| formula | symmetry | system | method | remark | net spin moment [Bohr magnetons per atom] |
|---|---|---|---|---|---|
| L21 Au2GdIn | - | (110) facet, 4.9 Å thin film | PBEsol+SOC | - | 1.75 |
| F8Fe2Hf | I-42m | (110) facet, 3.5 Å thin film | SOGGA | - | 0.73 |
| AlO3V | P2_1/m | - | sX-LDA | not the ground state | 0.40 |
| UPdSn | P63/mmc | (10-10) surface, 8.5 Å film | PBEsol+D3(BJ) | - | 0.90 |
| MnTiW2 | - | (110) film, around 9 angstroms thick, outermost titanium swapped out for zirconium | r²SCAN | - | 0.41 |
| BaFe2O6Sr2 | I4/mmm | (101) facet, 7.6 Å thin film | HISS | not the ground state | 0.91 |
| gadolinium chromate(V) | - | (110) film, thickness t ≈ 10 Å | HSE06 | - | 1.33 |
| Cr2Fe5 | I4/mmm | - | r²SCAN-L | - | 1.57 |
| As2CaCo4 | P4_2/mnm | - | PBEsol | - | 0.15 |
| Co2CsP2 | I4/mmm | (100) facet, 7.3 Å thin film | LDA | - | 0.10 |
| AlCoCuIr | F-43m | - | HSE03 | - | 0.43 |
| Co2Se3Ti | P2_1/m | sheet, 2-layer slab | rVV10 | - | 0.55 |
| CoIr3 | I4/mmm | (100) facet, 5.6 Å thin film | r²SCAN | - | 0.76 |
| AlCoTi | I4mm | (100) facet, 4.2 Å thin film | r²SCAN | - | 0.61 |
| MnAl | Pm-3m | - | PBEsol | - | 0.93 |
| AlFeMnTi | F-43m | (110) facet, 8.2 Å thin film | PBEsol | doubtful | 0.68 |
| vanadium(III) oxyfluoride | P4_12_12 | (001) facet, 12.1 Å thin film | PBEsol | - | 0.67 |
| F8Ni2SrZn | Cmmm | (010) facet, 10.5 Å thin film | r²SCAN+rVV10 | - | 0.33 |
| FeCo4Cu3 | Pmmm | - | r²SCAN | - | 1.27 |
| FePd2Zn | P4/mmm | (110) facet, 3.9 Å thin film | HSE12s | - | 0.97 |
| Co5Mo | P-62m | (10-10) facet, 11.3 Å thin film | HSEsol | - | 1.53 |
| CoNi3Pd3 | R3m | (11-20) facet, 3.9 Å thin film | r²SCAN | - | 0.85 |
| Ti3RhPt2 | - | (110) film, about 8 Å thick ({110} on the underlying tetragonal axes), with Pd for the outermost Pt | PBEsol | doubtful | 0.03 |
| TaCo8 | I4/mmm | (110) surface, 10.6 Å film | r²SCAN+rVV10 | - | 1.41 |